Calculated properties

With r2SCAN+rVV10, we obtain for SrLiRb₂Cl₅ (space group Cmc2₁) a ΔE_hull of 30 meV/atom, an atomization energy per atom of 3.76 eV per atom and a mass per unit volume of 2.81 g/cm^3.